Crystal	Symmetry	System	Functional	Remark	Smallest-magnitude principal value of the ²⁷Al hyperfine tensor [MHz]	Principal ²⁷Al hyperfine coupling of second-largest magnitude [MHz]	Largest-magnitude principal component of A(²⁷Al) [MHz]
wurtzite aluminum nitride	#186	Sc–Ge complex (Sc_Al–Ge_Al), charge 0, spin 1/2, about C1 symmetry, nucleus: Al with 4 N at 1.88 to 1.90 Å, 5.23 Å from the atom with the most spin	hybrid DFT (HSE06)	this charge is never the stable one; rough, as it's sensitive to the k-mesh; the isotropic part lacks core polarization	16.6	16.6	18.6